{"compound": "orthorhombic LuPdAl", "space_group": "Pnma", "system": "uniaxial strain ε = -1.5% along [001]", "method": "PET-OMAD-S (machine-learned potential)", "E_strain [meV/atom]": 1.339, "uniaxial stress (+ tensile, − compressive) [GPa]": -1.558}
{"compound": "orthorhombic HfPb2", "space_group": "Cmcm", "method": "LAK", "remark": "doubtful", "DOS within ~0.2 eV of EF [states/eV per atom]": 0.348}
{"compound": "InAl5As5Sb", "space_group": "Cm", "system": "on the lattice of InAl5P5Sb", "method": "PBEsol", "hole conductivity effective mass (directional harmonic mean) [mₑ]": 0.235}
{"compound": "tetragonal Ba3GeS4", "space_group": "P4/mmm", "method": "WC", "CBM effective mass [mₑ]": 0.27}
{"compound": "monoclinic Na2CdSiSeS3", "space_group": "P2", "method": "HSE06", "volume per atom [Å³ per atom]": 22.0}
{"compound": "monoclinic ordered Mg0.25Zn0.75Se", "space_group": "Cm", "method": "HSE06", "volume per atom [Å³ per atom]": 24.0}
{"compound": "orthorhombic Mn2Ni4PtPd", "space_group": "Pmmm", "system": "+0.75% biaxial strain parallel to (001)", "method": "PBEsol", "net magnetization [Bohr magnetons per atom]": 1.17}
{"compound": "trigonal Y2Pt4MgGa", "space_group": "P-3m1", "method": "PBEsol", "heat of formation [eV atom⁻¹]": -1.03}
{"compound": "H8TiN2F6", "space_group": "P-3m1", "system": "at 1 GPa", "method": "HSE06+D3", "remark": "doubtful: two programs disagree under rev-vdW-DF2", "longest F bond length in the first coordination shell [Å]": 2.369}
{"compound": "MgCu2GeTe4", "space_group": "Amm2", "method": "r²SCAN", "DOS within ~0.2 eV of EF [states/eV per atom]": 0.319}
{"compound": "tetragonal ScMnC2", "space_group": "P4/nmm", "method": "PBEsol", "transverse elastic wave velocity in the polycrystal [km/s]": 4.195, "elastic Debye temperature θD [K]": 647.0}
{"compound": "cubic Ba2IrZnS6", "space_group": "Fm-3m", "method": "PBEsol", "mass per unit volume [g/cm3]": 5.601, "mean distance to the closest neighbouring atom [Å]": 2.556, "a [Å]": 9.507, "⟨dNN⟩ (S site, 2-fold coordination) [Å]": 2.377}
{"compound": "monoclinic Sc4FeSeS2", "space_group": "P2/m", "method": "LDA", "remark": "doubtful: it includes the strain energy of another functional's geometry", "heat of formation [eV atom⁻¹]": -1.41}
{"compound": "orthorhombic C6H5I2N", "space_group": "P212121", "system": "+1% biaxial strain parallel to (010)", "method": "PBEsol+D3", "hole conductivity effective mass (directional harmonic mean) [mₑ]": 4.188}
{"compound": "C16H11IO", "space_group": "P1", "system": "at 2 GPa", "method": "r2SCAN+D3(BJ)", "volume per atom [Å³ per atom]": 9.5}
{"compound": "Sn3Pb2Si", "space_group": "P3m1", "method": "HSE06", "DOS within ~0.4 eV of EF [states/eV per atom]": 0.126}